{"formula": "substitutional Cl on the O site in amorphous Ga-Zn-O (Ga:Zn = 1:5)", "xc": "DD-PBE0", "remark": "a learned potential made the glass; not checked against measurements", "standard deviation over sites of the Fermi level, counted upwards from the conduction band minimum, at which the ion takes two electrons and parts into a neutral O vacancy and a distant ion (charge +1) [eV]": 0.34}
{"formula": "O-site F dopant in amorphous InGaZnO (In/Ga/Zn = 1/1/4)", "xc": "r²SCAN", "remark": "a learned potential made the glass; not checked against measurements; the sites that gave a value needn't be typical", "standard deviation over sites of the Fermi level, counted upwards from the conduction band minimum, at which the ion takes two electrons and parts into a neutral O vacancy and a distant ion (charge +1) [eV]": 0.19}
{"formula": "Cl_O in a-InGaZnO4", "xc": "HSE", "remark": "a learned potential made the glass; not checked against measurements; some of the neutral vacancies are shallow in r2SCAN, and may ionise in a larger cell", "standard deviation over sites of the Fermi level, counted upwards from the conduction band minimum, at which the ion takes two electrons and parts into a neutral O vacancy and a distant ion (charge +1) [eV]": 0.43}